chalcopyrite CuBSe2 by derived from AMSET without the carriers' screening of phonons (r2SCAN's bands fitted to HSE06's, with spin-orbit coupling), and from the phonons' Boltzmann equation (r2SCAN) => peak figure of merit with holes at 600 K for the lattice scaled from 300 K 0.253
spinel CdAl2S4 [Fd-3m] by derived from AMSET without the carriers' screening of phonons (r2SCAN's bands fitted to HSE06's, with spin-orbit coupling), and from the phonons' Boltzmann equation (r2SCAN) => peak figure of merit with holes at 600 K for the lattice scaled from 300 K 0.254